First-principles data

HSE06 predicts that substitutional Al_Ti in the TiN(001)-electrode/a-HfO2/TiN(001)-electrode stack (in the electrode's outer plane at interface 1, at a site bonded to 5 N + 1 O, 8.6×10¹³ per cm²) (remark: one site in one model; only its sign was checked against measurements) has an electron barrier shift (positive for an increase in effective work function) of -0.03 eV.